r²SCAN ΔSCF on r²SCAN+rVV10 geometries run on bare Mo(110) slab, surface Mo atom (bonded to 10 Mo, and to N of the adsorbate; level with the adsorbate-free surface's top heavy atom; one of 3 alike) beside intact adsorbed N2O, coverage 0.89 per nm² (remark: at best metastable, as a reacted form is lower) finished: Mo 3d5/2 BE (vs. EF, one-point calibration to experiment) = 227.82 eV, Mo 3d5/2 BE shift from the substrate signal = -0.08 eV, Mo 3d5/2 initial-state shift vs. the substrate line = 0.05 eV, ΔBE_final(Mo 3d5/2) vs. substrate peak = -0.13 eV
r²SCAN ΔSCF on r²SCAN+rVV10 geometries run on amorphous SiO2 with 4.1 OH groups/nm², Mo atom (bonded to O and 4 Cl, and to O of the surface) of intact adsorbed MoOCl4, coverage 0.69 per nm² (remark: its lab check passed, but had no case like this; one small patch, and a learned potential made the glass; the surface is metastable, as it has a lower form; its calibration, in a metal, may not carry over; less sure, as electrons probably drifted into a level that the hole pulls down; functionals disagree widely; less sure for a transition metal in a compound) finished: Mo 3d5/2 XPS binding energy referred to the vacuum level of the surface before adsorption and calibrated to a single measured peak = 239.20 eV
PBEsol ΔSCF on r²SCAN+rVV10 geometries run on bare Al(111) slab, Mo atom (in Cl3MoO; bonded to O and 3 Cl, and to 3 Al of the surface) of the adsorbed product of the step MoOCl4 → MoOCl3* + Cl*, coverage 0.91 per nm² (remark: its lab check passed, but had no case like this; its calibration, in a metal, may not carry over; the product may have lower forms; less sure for a transition metal in a compound) finished: Mo 3d5/2 BE (vs. EF, one-point calibration to experiment) = 228.65 eV
r²SCAN ΔSCF on r²SCAN+rVV10 geometries run on OH-covered β-Ga2O3(010) (terminal hydroxyl density 5.8 nm⁻², bridging hydroxyl density 5.8 nm⁻²), Mo atom (in ClMoO2; bonded to 2 O and Cl, and to 3 O of the surface) of the adsorbed product of the step O-H* + MoO2Cl2 → O-MoO2Cl* + HCl, coverage 0.73 per nm² (remark: its lab check passed, but had no case like this; its calibration, in a metal, may not carry over; the product may have lower forms; less sure, as electrons probably drifted into a level that the hole pulls down; functionals disagree widely; less sure for a transition metal in a compound) finished: Mo 3d5/2 XPS binding energy referred to the vacuum level of the surface before adsorption and calibrated to a single measured peak = 237.85 eV